Computed values

formula; symmetry; theory; result
monoclinic Pb2S4O6(SO4); C2; DFT (PBE); energy of formation -1.15 eV per atom
rhombohedral magnesium iron oxide MgFeO3; R3; r2SCAN meta-GGA; "density 4.36 g/cm³; energy above competing phases 28 meV/atom; cohesive energy 5.01 eV/atom"